Computed values

| Formula | Method | Remark | Result |
|---|---|---|---|
| Pm-3m YbIn(111) on P6/mmm TiB2(0001) | r²SCAN+rVV10 | - | work of separation W_sep 3.77 J/m2; shortest film–substrate distance 2.55 angstrom; ΔΦ (YbIn relative to TiB2) -1.93 eV |
| Ga contact to AlGaAs2(110) | r²SCAN with HSE06 band edges | this method failed a lab check: a barrier's change between two contacts on one III–V crystal; this method failed a lab check: a barrier's change between two nitrides or other such compounds on Si or Ge | Schottky barrier to the conduction band 1.15 eV; Schottky barrier to the valence band 0.591 eV |
| K contact to SiGe(110) | DFT-r2SCAN | - | specific interface energy γi 0.314 J/m2 |
| 1L-SnS contacted by ZrC(100) | r²SCAN+rVV10 with HSE06 band edges | the sheet didn't stay whole; this method failed a lab check: a barrier's change between two contacts, against spectra | Schottky barrier to the conduction band 1.21 eV; Schottky barrier to the valence band 0.923 eV |
| Ge/Cd0.4375Mg0.5625S0.8125Se0.1875 on Ge(110) | HSE06+SOC | - | valence band step from Cd0.4375Mg0.5625S0.8125Se0.1875 to Ge 2.29 eV; computed band gap of Ge 0.716 eV; computed band gap of Cd0.4375Mg0.5625S0.8125Se0.1875 3.01 eV |
| Al(100) (Fm-3m) covered by TiH2(101) (I4/mmm), fit 2 | r²SCAN+rVV10 | - | work of separation W_sep 1.91 J/m2; shortest film–substrate distance 1.89 angstrom; ΔΦ (TiH2 relative to Al) -0.194 eV |
| PbTiO3(100) (P4mm) on a BaWO4(001) (I4_1/a) substrate | r²SCAN+rVV10 with HSE06 band edges | - | valence band step from BaWO4 to PbTiO3 2.43 eV; conduction band step from BaWO4 to PbTiO3 -0.929 eV |
| Ca4Sb2O(001) (I4/mmm) covered by Fe3Al2Si4(001) (Cmcm) | r²SCAN+rVV10 | - | shortest film–substrate distance 2.64 angstrom; interfacial dipole shift 1.04 eV |
| MoS2(0001) (R3m) on an AlGaN2(100) (Pmc2_1) [wurtzite (11-20)] substrate | r²SCAN+rVV10 with HSE06 band edges | - | valence band step from AlGaN2 to MoS2 0.902 eV; conduction band step from AlGaN2 to MoS2 -2.08 eV |
| TaS2(0001) (P6_3/mmc) covered by RuO2(101) (P4_2/mnm) | r²SCAN+rVV10 | - | work of separation W_sep 0.422 J/m2; shortest film–substrate distance 2.69 angstrom; ΔΦ (RuO2 relative to TaS2) -0.745 eV |
| ZnTe(110) (F-43m) covered by MoTe2(0001) (P6_3/mmc) | r²SCAN+rVV10 | - | work of separation W_sep 0.217 J/m2; shortest film–substrate distance 3.84 angstrom; interfacial dipole shift 0.0219 eV |
| Mo3Te4(10-11) (R-3) covered by Ti(0001) (P6_3/mmc) | r²SCAN+rVV10 | - | work of separation W_sep 2.51 J/m2; shortest film–substrate distance 2.61 angstrom; ΔΦ (Ti relative to Mo3Te4) -0.422 eV |